DFT (r2SCAN) run on CaZn3Al [I4mm] finished: unscreened plasma energy of the conduction electrons = 6.86 eV, smallest principal value of unscreened ħω_p = 6.65 eV, position of the lowest plasmon resonance = 12.12 eV, Q_LSP (−ε′/ε″) at 633 nm = 0.70, solar absorptance at zero transmittance = 29 %, visible transmittance T_vis at a film thickness of 10 nm = 30 %
DFT (r2SCAN) run on Ca2Pt3ZnGa4 [P-4m2] finished: unscreened plasma energy of the conduction electrons = 5.12 eV, smallest principal value of unscreened ħω_p = 3.43 eV, position of the lowest plasmon resonance = 13.70 eV, Q_LSP (−ε′/ε″) at 633 nm = 1.0, solar absorptance at zero transmittance = 29 %, visible transmittance T_vis at a film thickness of 10 nm = 34 %
DFT (r2SCAN) run on Ta6Mo5Ni [Immm] finished: mean atoms-in-molecules (AIM) charge on Ta = 0.65 e, mean atoms-in-molecules (AIM) charge on Mo = -0.60 e, mean atoms-in-molecules (AIM) charge on Ni = -0.88 e
DFT (r2SCAN) run on Mg8Ir2In [Cm], 193Ir Mössbauer spectrum finished: isomer shift (IS) at the Ir site relative to Ir metal = 0.88 mm/s
DFT (r2SCAN) run on LaYAu [P4/nmm] finished: Re εr at 633 nm wavelength = -3.9, absorptive part ε2 of the complex permittivity for 633 nm light = 21
DFT (r2SCAN) run on Ca2AlSi [P2_1/m] finished: average Bader volume per Ca atom = 15.9 Å^3, average Bader volume per Al atom = 30.6 Å^3, average Bader volume per Si atom = 41.9 Å^3
DFT (r2SCAN) run on Mn6FeRu [Cmmm] finished: DOS at EF = 0.34 per eV per atom
r2SCAN+rVV10 run on La8Ir3Te4Se [R-3m] finished: electron occupation of the 5d subshell per lanthanum atom = 2.0, lanthanum 5d band centre (filled states only, Fermi level at zero) = -2.85 eV, electron occupation of the 4f subshell per lanthanum atom = 0.2, lanthanum 4f band centre (filled states only, Fermi level at zero) = -2.32 eV, electron occupation of the 5d subshell per iridium atom = 8.1, iridium 5d band centre (filled states only, Fermi level at zero) = -2.58 eV